We ran RPBE on r²SCAN+rVV10 geometries on a ferroelectric o-phase (Pca21) HfO2 (001) layer between two grounded Mo (110) contacts (8 cation planes thick, bcc Mo strained to fit the film, abrupt single-domain model, polarization counted from cubic fluorite, with 1/2 O removed for each outermost cation at its top interface, polarized away from the top interface) (remark: not checked against measurements; includes any change in the interface's reconstruction) and found that its ΔE vs. stoichiometric interface (ref. O2, 0 K, no correction) is 3.70 eV per O removed.
We ran PBEsol on the GaAs(110)-supported Nb_3 cluster (bare support) (lowest form found, unreacted with the surface) (remark: the same calculation in r2SCAN+rVV10 missed its lab check; an atom lies within the surface; the program warned about an electronic state; the flat form isn't level) and found that its average binding energy per atom of the supported cluster, free-atom reference (positive = bound) is 6.50 eV.
We ran RPBE on NTa (space group P-62m) (ε-phase structure, in shear on (01-10) along [0001], other stresses relaxed) (remark: past the first instability in r2SCAN) and found that its true shear stress at a shear strain of 21% is 27.1 GPa, its true shear stress at a shear strain of 24.5% is 27.7 GPa, its true shear stress at a shear strain of 28% is 27.2 GPa and its true shear stress at a shear strain of 31.5% is 25.5 GPa.
We ran RPBE//rev-vdW-DF2 on the reaction HCl* → Cl* + H* on Si-terminated IrSi(011) (axes b < a < c) precovered with 10.2 P per nm² (1.57 nm² cell) (remark: the surface itself rearranges; the layer rearranges into a higher form than its reference, and a lower one may exist; an adsorbed state may be short-lived) and found that its Ea,rev (from separately adsorbed products) is 0.75 eV.
When an O atom (in C5HF6O2; bonded to C, and to Mg of the surface; accepting an H bond from O; one of 2 alike) of reacted hexafluoroacetylacetone (enol) (split into C5HF6O2 (on Mg) and H (on O)) on bare MgO (100) substrate (coverage 0.71 per nm²) is calculated with r²SCAN ΔSCF on r²SCAN+rVV10 geometries (remark: its lab check passed, but had no case like this; other products may be lower), the initial-state contribution to the substrate-referenced oxygen 1s binding-energy shift is 2.54 eV.
We ran LC-ωPBE-D3(BJ)/SMD//B3LYP-D4 with no outer waters on the aqueous conversion of [Au(C2H4NO2)2]⁺ (square planar, singlet, ligand bound by 2 amine N and 2 carboxyl O) to [Au(C2H4NO2)(C2H5NO2)(OH)]⁺ (square planar, singlet, ligand bound by 2 amine N and 1 carboxyl O, protonated at carboxyl O) (balanced by liquid water; ligand, in any protonation state: glycinate) (remark: not checked against measurements) and found that its change in standard Gibbs free energy at 25 °C is 28.1 kJ mol⁻¹.
We ran LAK with a full core hole on r²SCAN geometries on an O atom (of a hydroxyl; neighbours Zn at 1.98 Å (which has 4 O), Zn at 2.07 Å (5 O), Zn at 2.40 Å (5 O); H at 0.977 Å; 0.98 Å from the defect) at interstitial H (charge +1; as a hydroxyl; nearest metals Zn at 2.4 Å, Zn at 2.5 Å, Zn at 2.6 Å, Zn at 2.8 Å and Zn at 2.8 Å) in amorphous ternary oxide containing gallium and zinc in a mole ratio of 1 to 5 (1 eV broadening, energy scale calibrated to ZnO's measured peak) (remark: not checked against measurements; a learned potential made the glass) and found that its X-ray absorption cross-section σ at O K-edge peak 1 of 3 is 1.31 Mb, its O K-edge XANES peak height (absolute cross section, 2nd of 3 peaks) is 0.55 Mb and its photoabsorption cross-section σ at the 3rd of 3 O K-edge peaks is 0.48 Mb.
When a free-standing (011) film of 8 cation layers cut from polar orthorhombic (Pca21) ZrO2 (polar axis c, bare) is calculated with r²SCAN+rVV10 (remark: this method missed its lab check; it may have no barrier to the lower form; only metastable), the Δd_1,2/d_bulk (cation layers counted from the positive-polarization face) is -25.2 %, the Δd_2,3/d_bulk (cation layers counted from the positive-polarization face) is 15.1 %, the Δd_3,4/d_bulk (cation layers counted from the positive-polarization face) is -5.7 %, the Δd_4,5/d_bulk (cation layers counted from the positive-polarization face) is 15.3 %, the Δd_5,6/d_bulk (cation layers counted from the positive-polarization face) is -16.7 % and the Δd_6,7/d_bulk (cation layers counted from the positive-polarization face) is 15.5 %.
When SiFN(CH3)2* → N(CH3)2* + SiF* on Si/Ti-terminated Ti5Si3(0001) is calculated with harmonic transition-state theory on RPBE//rev-vdW-DF2 (remark: the program warned about an electronic state), the decadic logarithm of the forward rate coefficient in s⁻¹ at 200 °C is -0.5, the decadic logarithm of the forward rate coefficient in s⁻¹ at 300 °C is 2.0, the decadic logarithm of the forward rate coefficient in s⁻¹ at 400 °C is 3.8 and the log10 of the site-normalized backward rate constant in s⁻¹ at unit coverages, 300 °C is 4.6.
When a Ga-site vacancy next to a Zr dopant on a Ga site (V_Ga–Zr_Ga) in monoclinic Ga2O3 (on the Ga site with 4 O neighbours at a mean 1.84 Å and the Ga site with 4 O neighbours at a mean 1.84 Å, net spin 2 μB at charge +2 and 1 μB at charge +1) is calculated with HISS + one-dimensional multiphonon theory with HSE06 coupling (remark: the same atoms are lower as another defect; one charge is never the lowest (negative U); the pair isn't bound at some charges; the carrier changes its orbital on the way; one vibration describes it poorly; the host also self-traps holes; from an extrapolated curve; other routes probably dominate; the repulsion is overstated; such values missed their lab check badly, and real capture can be far faster), the direct multiphonon hole capture cross-section at room temperature, charge state +1 is 1.8e-20 cm².
We ran PBEsol on HSE06 geometries on a P-site vacancy next to a Sn dopant on an In site (V_P–Sn_In) in zinc blende InP (charge +1, spin 1/2, about Cs symmetry, nucleus: P with 4 In at 2.55 to 2.58 Å, 2.55 Å from the atom with the most spin, mean of 2 alike) (remark: this charge is never the stable one; the isotropic part lacks core polarization; in a test radical the isotropic part was over 25% off the all-electron value) and found that its A_iso(³¹P) is 79.6 MHz and its dipolar ³¹P hyperfine coupling T (A∥ = A_iso + 2T) is 14.1 MHz.
We ran r2SCAN on B_i at the 90° Si-core Shockley partial in the basal plane of CSi (space group P63mc) (4H polytype, Burgers vector 1/3⟨1-100⟩, line along ⟨11-20⟩, glide plane (0001), core structure: glide set, with the single-period reconstruction, one defect per 12.3 Å of line) and found that its dNN(B), bulk, q = +1 is 1.74 Å and its Löwdin partial charge of B in the bulk for the +1 charge state is -0.25 e.
When the transition state of the gas-phase silylation Rh(hfac)(CO)2 + SiH2Cl2 → Rh(SiHCl2)(CO)2 + Hhfac (singlet path, step 1 of 2; Hhfac: hexafluoroacetylacetone (enol), hfac: hexafluoroacetylacetonate) is calculated with ωB97X-D3(BJ), the distance between the H and O atoms that become bonded in the reaction is 2.60 Å and the H–O Mayer BO (bond made in the reaction) is 0.00.
When the gas-phase oxygen transfer Rh(EtCp) + N2O → RhO(EtCp) + N2 is calculated with ωB97X-D3(BJ), the triplet-path activation entropy from the free reactants (298 K, 1 bar) is -153.3 J/(mol K) and the zero-point energy contribution to the activation enthalpy relative to the separated reactants on the triplet pathway is -5.0 kJ mol⁻¹.
We ran PBEsol on Mg diffusion along the Σ13 (320)[001] symmetric tilt grain boundary in fcc Cu (remark: the same calculation in r2SCAN missed its lab check) and found that its excess energy of Mg on a substitutional site over the most favorable Mg configuration there is 0.00 eV, its ΔE(Mg_Cu–V_Cu) vs. the lowest-energy Mg configuration there is 0.17 eV and its interstitial or interstitialcy Mg defect energy, with the most stable Mg state there as zero is 0.18 eV.
When randomly distributed substitutional Re on Al sites in AlRu (space group Pm-3m) (2.8 per 100 lattice sites, or 6% of the Al sites, atoms at rest, averaged over directions) is calculated with r²SCAN + Kubo-Greenwood on PBEsol geometries, the ρ0 is 16.8 μΩ-cm and the specific residual resistivity of the defects ρ0/c is 5.9 μΩ cm per % of sites.